DFT-PBEsol predicts that Cd on the Al site (next to 3 Al, 2 Ni and 3 Pt) in PtNi3Cu2Al4 (space group P3m1, no. 156) (1 in 16) has a substitutional energy of 1.50 eV.
MS0 gives Bi on the Nb site (site 5 of 5) in Nb5CrCN5 (space group Pm, no. 6) (1 in 10) (remark: not the ground state; doubtful: it includes the strain energy of another functional's geometry) a substitutional energy of 6.41 eV.
hybrid DFT (HSE06) gives Ga on the Ti site in ZrTiSe4 (space group P2/m, no. 10) (1 in 4) (remark: doubtful: it includes the strain energy of another functional's geometry) a substitutional energy of 3.54 eV.
DFT (r2SCAN) predicts that Pt on the Cu site in cuprite Cu2O (1 in 16) has a substitutional energy of 0.86 eV.